DFT results

With ωB97M-V/SMD//B3LYP-D4, we obtain for the reaction in which OH⁻, accompanied by N(CH₃)₄⁺, splits the Si–N bond of the silicon nitride model fragment Si(OH)₃-NHSiH₃ in an aqueous medium (3 further explicit waters, etchant at 1 mol/L, its parts already together, associative path) (remark: this method missed its lab check) a relative Gibbs energy of the pre-reactive complex (25 °C, separated reactants as zero) of -20.1 kJ/mol, a G(TS1) − G(separated reactants) for Si–O formation at 25 °C of 29.9 kJ/mol, a G_rel of the 1st intermediate (adduct, T = 25 °C, referenced to separated reactants) of -1.1 kJ/mol, a Gibbs free energy of the second transition state (H transfer) relative to the separated reactants at 25 °C of 39.1 kJ/mol, a ΔG(IM2) relative to isolated reactants (adduct, T = 25 °C) of 28.0 kJ/mol and a ΔG of the product complex vs. separated reactants (25 °C) of -43.4 kJ/mol.
With ωB97M-V/SMD//B3LYP-D4, we obtain for the splitting of the silicon model compound SiF₃-Si(SiH₃)₃ at the Si-Si bond by the OH⁻ anion in water (3 further explicit waters, etchant at 1 mol/L, associative path) (remark: this method missed its lab check) a relative Gibbs energy of the pre-reactive complex (25 °C, separated reactants as zero) of 40.6 kJ/mol, a G_rel of the 1st intermediate (adduct, T = 25 °C, referenced to separated reactants) of -75.9 kJ/mol, a Gibbs energy change from the separated reactants to transition state 2 (Si–Si bond scission) at 25 °C of -39.7 kJ/mol, a ΔG of the second intermediate vs. separated reactants (bond broken, new group bound to the center, 25 °C) of -49.8 kJ/mol, a relative Gibbs energy of IM3 at 25 °C (bond broken, new group bound to the center, separated reactants = 0) of -36.2 kJ/mol and a ΔG_TS4 relative to the sum of the isolated reactants (H transfer, T = 25 °C) of -30.1 kJ/mol.
With r²SCAN-D4/SMD//B3LYP-D4, we obtain for the aqueous cleavage of the Si-O bond of Si(OSi(OH)3)2F-OSi(OH)3 (a cluster model of SiO2) by HF with H3O⁺ (3 further explicit waters, etchant at 1 mol/L, its parts already together, associative path) (remark: this method missed its lab check) a relative Gibbs energy of the pre-reactive complex (25 °C, separated reactants as zero) of 15.9 kJ/mol, a relative Gibbs energy of TS1 (Si-F bond forming and H transfer, 25 °C, separated reactants taken as zero) of 63.3 kJ/mol, a Gibbs energy of the addition intermediate at 25 °C measured from the isolated reactants of 52.2 kJ/mol and a ΔG of the product complex vs. separated reactants (25 °C) of 18.0 kJ/mol.
Calculations on the aqueous cleavage of the Si-O bond of Si(CH3)3-OSiH3 (a cluster model of a low-k organosilicate) by two HF (3 further explicit waters, etchant at 1 mol/L, its parts already together, direct path with no adduct) with LC-ωPBE-D3(BJ)/SMD//B3LYP-D4 (remark: this method missed its lab check) yield a relative Gibbs energy of the pre-reactive complex (25 °C, separated reactants as zero) of 26.4 kJ/mol, a ΔG(25 °C) for separated reactants → TS (Si–O cleavage with Si–F formation and 5 H transfers) of 91.9 kJ/mol and a ΔG of the product complex vs. separated reactants (25 °C) of 21.0 kJ/mol.
Calculations on the aqueous Si(OH)₂F-OSi(OH)₃ + OH⁻ reaction (Si–O cleavage, SiO₂ cluster model) (3 further explicit waters, etchant at 1 mol/L, associative path) with LC-ωPBE-D3(BJ)/SMD//B3LYP-D4 (remark: this method missed its lab check) yield a relative Gibbs energy of the pre-reactive complex (25 °C, separated reactants as zero) of -30.4 kJ/mol, a relative Gibbs energy of TS1 (Si-O bond forming and H transfer, 25 °C, separated reactants taken as zero) of -1.2 kJ/mol, a Gibbs energy of the addition intermediate at 25 °C measured from the isolated reactants of -34.0 kJ/mol, a G(TS2) − G(separated reactants) for the Si–O bond-breaking step at 25 °C of 9.8 kJ/mol and a ΔG of the product complex vs. separated reactants (25 °C) of -14.8 kJ/mol.
With ωB97M-V/C-PCM//B3LYP-D4, we obtain for the aqueous cleavage of the Si-Si bond of Si(SiH3)(PH2)(OH)-SiH3 (a cluster model of silicon with phosphorus) by OH⁻ (3 further explicit waters, etchant at 1 mol/L, associative path) (remark: this method missed its lab check) a relative Gibbs energy of the pre-reactive complex (25 °C, separated reactants as zero) of -20.9 kJ/mol, a G(TS1) − G(separated reactants) for Si–O formation at 25 °C of 33.5 kJ/mol, a G_rel of the 1st intermediate (adduct, T = 25 °C, referenced to separated reactants) of -3.8 kJ/mol, a Gibbs energy change from the separated reactants to transition state 2 (Si–Si bond scission) at 25 °C of 9.1 kJ/mol, a ΔG of the second intermediate vs. separated reactants (bond broken, new group bound to the center, 25 °C) of -14.0 kJ/mol and a G(TS3, H transfer) − G(isolated reactants) at 25 °C of -8.3 kJ/mol.
Calculations on the aqueous cleavage of the Si-N bond of Si(NHSiH3)2(OH)-NHSiH3 (a cluster model of silicon nitride) by HF (3 further explicit waters, etchant at 1 mol/L, associative path) with ωB97M-V/C-PCM//B3LYP-D4 (remark: this method missed its lab check) yield a relative Gibbs energy of the pre-reactive complex (25 °C, separated reactants as zero) of 36.5 kJ/mol, a G(TS1) − G(separated reactants) for Si–F formation at 25 °C of 55.2 kJ/mol, a G_rel of the 1st intermediate (adduct, T = 25 °C, referenced to separated reactants) of -2.3 kJ/mol, a ΔG(IM2) relative to isolated reactants (adduct, T = 25 °C) of 2.1 kJ/mol, a G(TS2) − G(separated reactants) for the Si–N bond-breaking step at 25 °C of 7.9 kJ/mol and a ΔG of the product complex vs. separated reactants (25 °C) of -28.9 kJ/mol.
With LC-ωPBE-D3(BJ)/SMD//B3LYP-D4, we obtain for the aqueous cleavage of the Si-O bond of Si(OSi(OH)3)2F-OSi(OH)3 (a cluster model of SiO2) by H3PO4 (3 further explicit waters, etchant at 1 mol/L, associative path) (remark: this method missed its lab check) a relative Gibbs energy of the pre-reactive complex (25 °C, separated reactants as zero) of -2.3 kJ/mol, a G(TS1) − G(separated reactants) for Si–O formation at 25 °C of 43.8 kJ/mol, a Gibbs energy of the addition intermediate at 25 °C measured from the isolated reactants of 37.9 kJ/mol, a ΔG(separated reactants → TS2) for Si–O bond cleavage with transfer of hydrogen at 25 °C of 66.2 kJ/mol and a ΔG of the product complex vs. separated reactants (25 °C) of 21.5 kJ/mol.
With LC-ωPBE-D3(BJ)/SMD//B3LYP-D4, we obtain for the oxidation of the Ge–H bond in the Ge cluster model GeH(GeH₃)₂-H by peracetic acid in aqueous solution (3 further explicit waters, etchant at 1 mol/L, one-step oxidation) (remark: this method missed its lab check) a relative Gibbs energy of the pre-reactive complex (25 °C, separated reactants as zero) of 17.4 kJ/mol, a Gibbs free energy of activation relative to the separated reactants at 25 °C (Ge–O and H–O forming, Ge–H and O–O breaking, 2 H transferred) of 143.0 kJ/mol and a ΔG of the product complex vs. separated reactants (25 °C) of -342.2 kJ/mol.
Calculations on the aqueous Ga(OH)₂(H₂O)-OGa(OH)₂(H₂O) + H₂O₂ reaction (Ga–O cleaved, etchant O–O bond preserved, Ga₂O₃ cluster model) (3 further explicit waters, etchant at 1 mol/L, a path on which the metal first binds the new group) with PBE0-D3(BJ)/SMD//B3LYP-D4 (remark: this method missed its lab check; includes the metal's uptake of water; the metal may hold too few waters; forms with a further bridge, which can be much lower, were left out) yield a relative Gibbs energy of the pre-reactive complex (25 °C, separated reactants as zero) of -10.3 kJ/mol, a ΔG(INT1) at 25 °C relative to separated reactants (scissile bond intact, incoming non-water ligand coordinated to the metal) of 9.2 kJ/mol, a ΔG of the second intermediate vs. separated reactants (bond intact, new ligand other than H2O on the metal, 25 °C) of -6.7 kJ/mol, a Gibbs energy ΔG of the Ga–O bond-breaking transition state TS3 at 25 °C referenced to infinitely separated reactants of 31.0 kJ/mol and a ΔG of the product complex vs. separated reactants (25 °C) of 8.4 kJ/mol.
With LC-ωPBE-D3(BJ)/SMD//B3LYP-D4, we obtain for the Ge–Si bond-breaking reaction in the etching of SiGe by aqueous HF₂⁻ with NH₄⁺, modeled by the GeH₂(SiH₃)-SiH₃ cluster (3 further explicit waters, etchant at 1 mol/L, its parts already together, direct path with no adduct) (remark: this method missed its lab check) a relative Gibbs energy of the pre-reactive complex (25 °C, separated reactants as zero) of 23.1 kJ/mol, a G(TS) − G(separated reactants) at 25 °C for forming Ge-F, breaking Ge-Si and transferring H of 175.3 kJ/mol and a ΔG of the product complex vs. separated reactants (25 °C) of 33.7 kJ/mol.
With ωB97M-V/SMD//B3LYP-D4, we obtain for the aqueous cleavage of the Si-N bond of Si(NH2)2F-NHSiH3 (a cluster model of silicon nitride) by F⁻ (3 further explicit waters, etchant at 1 mol/L, associative path) (remark: this method missed its lab check) a relative Gibbs energy of the pre-reactive complex (25 °C, separated reactants as zero) of 25.1 kJ/mol, a relative Gibbs energy of TS1 (Si-O bond forming and H transfer, 25 °C, separated reactants taken as zero) of 71.7 kJ/mol, a G_rel of the 1st intermediate (adduct, T = 25 °C, referenced to separated reactants) of 53.1 kJ/mol, a Gibbs free energy of TS2 (2 H transfers) relative to the separated reactants at 25 °C of 65.2 kJ/mol, a ΔG(IM2) relative to isolated reactants (adduct, T = 25 °C) of -2.4 kJ/mol and a free energy of the Si–F bond-forming transition state TS3 relative to the isolated reactants at 25 °C of 63.0 kJ/mol.
Calculations on H₂O₂-mediated oxidation of the silicon model compound Si(SiH₃)₂(OH)–H at the Si–H bond in aqueous solution (3 further explicit waters, etchant at 1 mol/L, multistep oxidation) with PBE0-D3(BJ)/SMD//B3LYP-D4 (remark: this method missed its lab check) yield a relative Gibbs energy of the pre-reactive complex (25 °C, separated reactants as zero) of 19.9 kJ/mol, a free energy of activation from the separated reactants to the first transition state at 25 °C (Si–O bond formation with 3 hydrogen transfers) of 79.2 kJ/mol, a Gibbs energy of the addition intermediate at 25 °C measured from the isolated reactants of 38.2 kJ/mol, a Gibbs energy of the second transition state relative to the separated reactants (H-O forms, Si-H breaks, O-O breaks and 2 H transfers, 25 °C) of 109.1 kJ/mol and a ΔG of the product complex vs. separated reactants (25 °C) of -416.9 kJ/mol.
With ωB97M-V/C-PCM//B3LYP-D4, we obtain for the aqueous cleavage of the Si-N bond of Si(OH)3-NH2 (a cluster model of silicon nitride) by water (helped by F⁻) (3 further explicit waters, etchant at 1 mol/L, associative path) (remark: this method missed its lab check) a relative Gibbs energy of the pre-reactive complex (25 °C, separated reactants as zero) of 6.2 kJ/mol, a G(TS1) − G(separated reactants) for Si–O formation at 25 °C of 54.2 kJ/mol, a Gibbs energy of the addition intermediate at 25 °C measured from the isolated reactants of 50.1 kJ/mol, a ΔG(separated reactants → TS2) for Si–N bond cleavage with transfer of hydrogen at 25 °C of 57.0 kJ/mol and a ΔG of the product complex vs. separated reactants (25 °C) of -38.7 kJ/mol.
Calculations on aqueous Ge-Si scission with HF as the etching species (GeHF₂-SiH₃ cluster for SiGe) (3 further explicit waters, etchant at 1 mol/L, direct path with no adduct) with PBE0-D3(BJ)/SMD//B3LYP-D4 (remark: this method missed its lab check) yield a relative Gibbs energy of the pre-reactive complex (25 °C, separated reactants as zero) of 22.2 kJ/mol, a ΔG(25 °C) for separated reactants → TS (Ge–Si cleavage with Ge–F formation and 3 H transfers) of 181.4 kJ/mol and a ΔG of the product complex vs. separated reactants (25 °C) of 14.5 kJ/mol.
Calculations on H₃O⁺-mediated hydrolysis of the Si–C bond of the SiC or SiCO model cluster Si(OH)₃-CH₂SiH₃ in water (6 further explicit waters, etchant at 1 mol/L, direct path with no adduct) with ωB97M-V/C-PCM//B3LYP-D4 (remark: this method missed its lab check; probably too high, as the hydronium must stay beside the bond) yield a relative Gibbs energy of the pre-reactive complex (25 °C, separated reactants as zero) of 21.5 kJ/mol, a G_rel of the first TS (H transfer) at 25 °C, referenced to the free reactants of 155.8 kJ/mol, a ΔG of the pre-cleavage intermediate measured from the separated reactants at 25 °C of 140.1 kJ/mol, a Gibbs energy of the second transition state relative to the separated reactants (Si-O forms and Si-C breaks, 25 °C) of 138.4 kJ/mol and a ΔG of the product complex vs. separated reactants (25 °C) of -43.6 kJ/mol.
With LC-ωPBE-D3(BJ)/SMD//B3LYP-D4, we obtain for the hydrolysis of the Ge–H bond in the germanium cluster model GeH(GeH₃)₂–H in aqueous solution (1 further explicit water, in pure water, direct path with no adduct) (remark: this method missed its lab check) a relative Gibbs energy of the pre-reactive complex (25 °C, separated reactants as zero) of 17.3 kJ/mol, a ΔG‡ vs. separated reactants (Ge–O formation, Ge–H cleavage, H transfer, 25 °C) of 220.4 kJ/mol and a ΔG of the product complex vs. separated reactants (25 °C) of 27.1 kJ/mol.
With r²SCAN-D4/SMD//B3LYP-D4, we obtain for the aqueous Si(GeH₃)₂F-GeH₃ + OH⁻ reaction (Si–Ge cleavage, SiGe cluster model) (3 further explicit waters, etchant at 1 mol/L, associative path) (remark: this method missed its lab check) a relative Gibbs energy of the pre-reactive complex (25 °C, separated reactants as zero) of 29.8 kJ/mol, a free energy of activation from the separated reactants to the first transition state at 25 °C (Si–O bond formation with 2 hydrogen transfers) of 29.6 kJ/mol, a G_rel of the 1st intermediate (adduct, T = 25 °C, referenced to separated reactants) of -19.8 kJ/mol, a ΔG of the second intermediate vs. separated reactants (bond broken, new group bound to the center, 25 °C) of -15.5 kJ/mol, a G(TS3, H transfer) − G(isolated reactants) at 25 °C of -19.4 kJ/mol and a ΔG of the product complex vs. separated reactants (25 °C) of -90.7 kJ/mol.
With PBE0-D3(BJ)/SMD//B3LYP-D4, we obtain for the Si–N bond-breaking reaction between HF₂⁻ and a cluster mimicking silicon nitride (Si(NHSiH₃)₃-NH₂) under aqueous conditions (3 further explicit waters, etchant at 1 mol/L, associative path) (remark: this method missed its lab check) a relative Gibbs energy of the pre-reactive complex (25 °C, separated reactants as zero) of 12.2 kJ/mol, a G(TS1) − G(separated reactants) for Si–F formation at 25 °C of 42.8 kJ/mol, a Gibbs energy of the addition intermediate at 25 °C measured from the isolated reactants of -23.4 kJ/mol, a G(TS2) − G(separated reactants) for the Si–N bond-breaking step at 25 °C of 6.2 kJ/mol and a ΔG of the product complex vs. separated reactants (25 °C) of -39.3 kJ/mol.
With PBE0-D3(BJ)/SMD//B3LYP-D4, we obtain for the aqueous cleavage of the Ge-Si bond of Ge(OSiH3)2(SiH3)-SiH3 (a cluster model of SiGe under its native oxide) by HF (3 further explicit waters, etchant at 1 mol/L, associative path) (remark: this method missed its lab check) a relative Gibbs energy of the pre-reactive complex (25 °C, separated reactants as zero) of 23.3 kJ/mol, a Gibbs energy of the addition intermediate at 25 °C measured from the isolated reactants of 52.7 kJ/mol, a ΔG(separated reactants → TS2) for Ge–Si bond cleavage with transfer of hydrogen at 25 °C of 154.4 kJ/mol and a ΔG of the product complex vs. separated reactants (25 °C) of 12.7 kJ/mol.
Calculations on Si-C bond breaking by aqueous F⁻/NH₄⁺ etchant in the Si(OH)₃-CH₃ cluster model of low-k carbon-doped oxide (3 further explicit waters, etchant at 1 mol/L, its parts already together, associative path) with DLPNO-CCSD(T)/CBS//B3LYP-D4 plus ωB97M-V/SMD solvation (remark: this method missed its lab check) yield a relative Gibbs energy of the pre-reactive complex (25 °C, separated reactants as zero) of 16.9 kJ/mol, a G(TS1) − G(separated reactants) for Si–F formation at 25 °C of 60.6 kJ/mol, a Gibbs energy of the addition intermediate at 25 °C measured from the isolated reactants of 43.6 kJ/mol, a G(TS2) − ΣG(isolated reactants) for Si–C bond breaking with H transfer at 25 °C of 167.4 kJ/mol and a ΔG of the product complex vs. separated reactants (25 °C) of -68.4 kJ/mol.
With LC-ωPBE-D3(BJ)/SMD//B3LYP-D4, we obtain for the aqueous cleavage of the Si-N bond of Si(NH2)3-NHSiF3 (a cluster model of silicon nitride) by water (helped by H3PO4) (3 further explicit waters, etchant at 1 mol/L, associative path) (remark: this method missed its lab check) a relative Gibbs energy of the pre-reactive complex (25 °C, separated reactants as zero) of -5.2 kJ/mol, a G(TS1) − G(separated reactants) for Si–O formation at 25 °C of 9.1 kJ/mol, a G_rel of the 1st intermediate (adduct, T = 25 °C, referenced to separated reactants) of -12.7 kJ/mol, a ΔG(IM2) relative to isolated reactants (adduct, T = 25 °C) of -15.7 kJ/mol, a relative Gibbs energy of intermediate 3 (adduct, 25 °C, separated reactants = 0) of -53.5 kJ/mol and a ΔG_IM4 relative to the sum of the isolated reactants (adduct, T = 25 °C) of -9.3 kJ/mol.
Calculations on the aqueous cleavage of the Si-Si bond of SiH3-SiH3 (a cluster model of silicon) by F⁻ with NH4⁺ (3 further explicit waters, etchant at 1 mol/L, its parts already together, associative path) with DLPNO-CCSD(T)/CBS//B3LYP-D4 plus ωB97M-V/SMD solvation (remark: this method missed its lab check) yield a relative Gibbs energy of the pre-reactive complex (25 °C, separated reactants as zero) of 32.6 kJ/mol, a G(TS1) − G(separated reactants) for Si–F formation at 25 °C of 76.8 kJ/mol, a G_rel of the 1st intermediate (adduct, T = 25 °C, referenced to separated reactants) of 67.8 kJ/mol, a ΔG of the second intermediate vs. separated reactants (bond broken, new group bound to the center, 25 °C) of 96.4 kJ/mol, a relative Gibbs energy of IM3 at 25 °C (bond broken, new group bound to the center, separated reactants = 0) of 97.2 kJ/mol and a ΔG_TS4 relative to the sum of the isolated reactants (H transfer, T = 25 °C) of 100.3 kJ/mol.
Calculations on the aqueous SiF₃-OSi(OH)₂F + HF₂⁻ reaction (Si–O cleavage, SiO₂ cluster model) (3 further explicit waters, etchant at 1 mol/L, associative path) with ωB97M-V/SMD//B3LYP-D4 (remark: this method missed its lab check) yield a relative Gibbs energy of the pre-reactive complex (25 °C, separated reactants as zero) of -1.5 kJ/mol, a relative Gibbs energy of TS1 (Si-F bond forming and H transfer, 25 °C, separated reactants taken as zero) of 3.6 kJ/mol, a G_rel of the 1st intermediate (adduct, T = 25 °C, referenced to separated reactants) of -38.6 kJ/mol, a Gibbs free energy of TS2 (Si–F bond formation with H transfer) relative to the separated reactants at 25 °C of -18.1 kJ/mol, a ΔG(IM2) relative to isolated reactants (adduct, T = 25 °C) of -45.5 kJ/mol and a relative Gibbs energy of intermediate 3 (adduct, 25 °C, separated reactants = 0) of -53.8 kJ/mol.
Calculations on the aqueous cleavage of the Si-N bond of Si(SiH3)(NH2)2-NHSiH3 (a cluster model of silicon-rich nitride) by F⁻ (3 further explicit waters, etchant at 1 mol/L, associative path) with LC-ωPBE-D3(BJ)/SMD//B3LYP-D4 (remark: this method missed its lab check) yield a relative Gibbs energy of the pre-reactive complex (25 °C, separated reactants as zero) of 28.2 kJ/mol, a G(TS1) − G(separated reactants) for Si–F formation at 25 °C of 65.9 kJ/mol, a G_rel of the 1st intermediate (adduct, T = 25 °C, referenced to separated reactants) of 46.6 kJ/mol, a ΔG(IM2) relative to isolated reactants (adduct, T = 25 °C) of 68.9 kJ/mol and a ΔG of the product complex vs. separated reactants (25 °C) of 23.8 kJ/mol.
Calculations on the aqueous-phase H₂O₂/HF oxidation of the Si–Si bond in a Si(SiH₃)(OH)₂-SiH₃ cluster representing silicon (3 further explicit waters, etchant at 1 mol/L, its parts already together, multistep oxidation) with PBE0-D3(BJ)/SMD//B3LYP-D4 (remark: this method missed its lab check) yield a relative Gibbs energy of the pre-reactive complex (25 °C, separated reactants as zero) of 9.1 kJ/mol, a relative Gibbs energy of TS1 (Si-O bond forming and H transfer, 25 °C, separated reactants taken as zero) of 70.6 kJ/mol, a Gibbs energy of the addition intermediate at 25 °C measured from the isolated reactants of 65.6 kJ/mol, a G_rel of TS2 (Si–O formation, Si–Si and O–O scission, 2 × H transfer, 25 °C, zero at isolated reactants) of 74.0 kJ/mol and a ΔG of the product complex vs. separated reactants (25 °C) of -518.3 kJ/mol.
With LC-ωPBE-D3(BJ)/SMD//B3LYP-D4, we obtain for the aqueous cleavage of the Si-O bond of Si(OH)2(O⁻)-OSiH3 (a cluster model of SiO2 in an alkali) by HF (3 further explicit waters, etchant at 1 mol/L, associative path) (remark: this method missed its lab check) a relative Gibbs energy of the pre-reactive complex (25 °C, separated reactants as zero) of -45.4 kJ/mol, a G(TS1) − G(separated reactants) for Si–F formation at 25 °C of -22.0 kJ/mol, a Gibbs energy of the addition intermediate at 25 °C measured from the isolated reactants of -33.5 kJ/mol, a G(TS2) − G(separated reactants) for the Si–O bond-breaking step at 25 °C of 3.0 kJ/mol and a ΔG of the product complex vs. separated reactants (25 °C) of -33.0 kJ/mol.
Calculations on aqueous Al-N scission with H₂SO₄ as the etching species (Al(OH)₂(H₂O)-NHAl(OH)₂(H₂O) cluster for AlN) (3 further explicit waters, etchant at 1 mol/L, its parts already together, a path on which the metal first binds the new group) with LC-ωPBE-D3(BJ)/SMD//B3LYP-D4 (remark: this method missed its lab check; includes the metal's uptake of water; the metal may hold too few waters; forms with a further bridge, which can be much lower, were left out) yield a relative Gibbs energy of the pre-reactive complex (25 °C, separated reactants as zero) of -35.8 kJ/mol, a relative Gibbs energy of TS1 (Al-O bond forming and H transfer, 25 °C, separated reactants taken as zero) of -25.7 kJ/mol, a G(intermediate) − G(separated reactants) at 25 °C (bond intact, new non-aqua ligand on the metal) of -94.5 kJ/mol, a G(TS2) − G(separated reactants) for the Al–N bond-breaking step at 25 °C of -2.3 kJ/mol and a ΔG of the product complex vs. separated reactants (25 °C) of -94.8 kJ/mol.
With ωB97M-V/C-PCM//B3LYP-D4, we obtain for Ge-O bond rupture in the SiGe-oxide model cluster Ge(OH)₃-OSiH₃ by the F⁻ anion in aqueous media (3 further explicit waters, etchant at 1 mol/L, associative path) (remark: this method missed its lab check) a relative Gibbs energy of the pre-reactive complex (25 °C, separated reactants as zero) of 1.0 kJ/mol, a G(TS1) − G(separated reactants) for Ge–F formation at 25 °C of 9.8 kJ/mol, a Gibbs energy of the addition intermediate at 25 °C measured from the isolated reactants of -9.7 kJ/mol, a G(TS2) − G(separated reactants) for the Ge–O bond-breaking step at 25 °C of 42.7 kJ/mol and a ΔG of the product complex vs. separated reactants (25 °C) of 6.4 kJ/mol.
With ωB97M-V/C-PCM//B3LYP-D4, we obtain for the aqueous cleavage of the B-O bond of [B(OH)3-OSiH3]⁻ (a cluster model of borosilicate glass) by F⁻ (3 further explicit waters, etchant at 1 mol/L, dissociative path) (remark: this method missed its lab check; continuum solvation is poor at so high a charge) a relative Gibbs energy of the pre-reactive complex (25 °C, separated reactants as zero) of 23.0 kJ/mol, a Gibbs energy of the first transition state relative to the separated reactants (B-O breaks, 25 °C) of 54.3 kJ/mol, an intermediate-state free energy ΔG measured from the separate reactants at 25 °C (bond ruptured, nothing bound in its place) of 18.9 kJ/mol, a G(TS2) − ΣG(isolated reactants) for the B–F bond-forming step at 25 °C of 54.6 kJ/mol and a ΔG of the product complex vs. separated reactants (25 °C) of 29.2 kJ/mol.
With r²SCAN-D4/SMD//B3LYP-D4, we obtain for aqueous Si–Ge hydrolysis (cluster: Si(GeH₃)(OH)₂-GeH₃, model for: SiGe, reagent: H2O, assisting species: H₃PO₄) (3 further explicit waters, etchant at 1 mol/L, associative path) (remark: this method missed its lab check) a relative Gibbs energy of the pre-reactive complex (25 °C, separated reactants as zero) of 13.0 kJ/mol, a G(TS1) − G(separated reactants) for Si–O formation at 25 °C of 64.4 kJ/mol, a G_rel of the 1st intermediate (adduct, T = 25 °C, referenced to separated reactants) of 60.8 kJ/mol, a ΔG(separated reactants → TS2) for Si–Ge bond cleavage with transfer of hydrogen at 25 °C of 74.9 kJ/mol, a ΔG of the second intermediate vs. separated reactants (bond broken, new group bound to the center, 25 °C) of 53.6 kJ/mol and a free energy of the third transition state (2 hydrogen transfers) relative to the isolated reactants at 25 °C of 49.3 kJ/mol.
With PBE0-D3(BJ)/SMD//B3LYP-D4, we obtain for the aqueous Si(GeH₃)₂(OH)-GeH₃ + OH⁻ reaction (Si–Ge cleavage, SiGe cluster model) (3 further explicit waters, etchant at 1 mol/L, associative path) (remark: this method missed its lab check) a relative Gibbs energy of the pre-reactive complex (25 °C, separated reactants as zero) of -18.3 kJ/mol, a G(TS1) − G(separated reactants) for Si–O formation at 25 °C of 47.2 kJ/mol, a G_rel of the 1st intermediate (adduct, T = 25 °C, referenced to separated reactants) of 16.7 kJ/mol, a G(TS2) − G(separated reactants) for the Si–Ge bond-breaking step at 25 °C of 24.6 kJ/mol, a ΔG of the second intermediate vs. separated reactants (bond broken, new group bound to the center, 25 °C) of -11.7 kJ/mol and a G(TS3, H transfer) − G(isolated reactants) at 25 °C of -3.1 kJ/mol.